Calculations on monoclinic NaHfZrN3 (C2/m) with GGA-PBEsol yield a bulk elastic modulus of 141 GPa.

Calculations on cubic LiTiRhSn (F-43m) with GGA-PBEsol yield a bulk elastic modulus of 142 GPa.

With r²SCAN, we obtain for K2ScRuO6 (Fm-3m) a bulk elastic modulus of 145 GPa.

With GFN1-xTB (tight binding), we obtain for monoclinic Al4NP3 (Cm) a bulk elastic modulus of 72 GPa.

With GGA-PBEsol, we obtain for tetragonal Co4Ni2Al3In3 (I4/mmm) a bulk elastic modulus of 163 GPa.

Calculations on tetragonal LiCuHgSnS4 (I-4) with GGA-PBEsol yield a bulk elastic modulus of 54 GPa.

Calculations on triclinic In2AlGaSe4 (P1) with r²SCAN yield a bulk elastic modulus of 17 GPa.

Calculations on Ca2FeO2F2 (I4/mmm) with PET-OMat-S (machine-learned potential) yield a bulk elastic modulus of 88 GPa.

With PET-OMAD-S (machine-learned potential), we obtain for cubic Ba2SrSO6 (Fm-3m) a bulk elastic modulus of 120 GPa.

Calculations on orthorhombic Ba2In6BiSb (Amm2) with PET-OMat-S (machine-learned potential) (remark: doubtful: it relaxed to a cell whose proportions differ from the given one's by over 8%) yield a bulk elastic modulus of 30 GPa.

Calculations on rhombohedral MgHgO2 (R-3m) with DFT-LDA yield a bulk elastic modulus of 116 GPa.

With GGA-PBEsol, we obtain for tetragonal Hf4PtCo (P4/mmm) a bulk elastic modulus of 153 GPa.

Calculations on Al3P2Bi (P-4m2) with GGA-PBEsol yield a bulk elastic modulus of 68 GPa.

Calculations on rhombohedral WRu3C4 (R3m) with HSE yield a bulk elastic modulus of 231 GPa.

Calculations on tetragonal Pd2Ni (I4/mmm) with SevenNet-l3i5 (machine-learned potential) (remark: doubtful: it relaxed to a cell whose proportions differ from the given one's by over 8%) yield a bulk elastic modulus of 187 GPa.

Calculations on MgScAgNi (F-43m) with GGA-PBEsol yield a bulk elastic modulus of 95 GPa.